Simulation summary

Within rev-vdW-DF2, the HCOOH adsorption complex on clean Ir(111) (coverage 0.98 per nm², intact) is found to have a shortest bond length between an O atom of the adsorbate and an Ir atom of the surface of 2.18 Å.